IrRh3V12 [Fm-3]
functional: DFT (PBEsol)
E_f: -0.4 eV/atom

beta-diniobium carbide, sodium atom occupying a niobium lattice site, sublattice concentration 1/18
functional: hybrid DFT (HSE06)
N(E) within ~0.4 eV of EF: 0.373 states/eV per atom